Calculated properties

compound & space group & case & method & remark & smallest-magnitude principal value of the ¹⁷O hyperfine tensor [MHz] & oxygen-17 hyperfine interaction tensor eigenvalue with the middle absolute value [MHz] & ¹⁷O A-tensor eigenvalue of largest magnitude [MHz] & core contribution to the ¹⁷O Fermi contact term [MHz] \\
\hline
ferroelectric orthorhombic hafnium oxide & - & N–Ti defect pair (N$_{\mathrm{O}}$–Ti$_{\mathrm{Hf}}$), charge 0, spin 1/2, on the O site with 3 Hf at a mean 2.10 Å, about C1 symmetry, nucleus: O with 2 Hf at 2.04 to 2.14 Å and 1 Ti at 2.07 Å, 2.61 Å from the atom with the most spin & DFT-HSE06 & this charge is never the stable one; the electron may be partly the host's own & -2.50 & -2.84 & -21.3 & 4.98 \\
theta-alumina & C2/m & Mg–vacancy defect pair (Mg$_{\mathrm{Al}}$–V$_{\mathrm{O}}$), charge 0, spin 1/2, on the O site with 3 Al at a mean 1.83 Å and the Al site with 6 O at a mean 1.93 Å, about C1 symmetry, nucleus: O with 3 Al at 1.77 to 1.85 Å, 3.42 Å from the atom with the most spin & DFT-HSE06 & this charge is never the stable one & -14.0 & -14.0 & -22.3 & 1.82 \\